Calculated properties

orthorhombic WSiC2 (space group Pmn2_1), biaxial ε∥ = +0.75%, (010) plane; PBEsol; mean atomic volume: 11.6 A^3/atom
InAl2 (space group I4/mmm), at 8 GPa; PBEsol; a-axis length: 2.937 Å; c-axis length: 12.18 Å; crystallographic density Dx: 5.335 g cm⁻³; nearest-neighbor distance averaged over all atoms: 2.798 Å; minimum first-shell distance around In: 2.937 Å; longest center-to-vertex distance in the In coordination polyhedron: 2.997 Å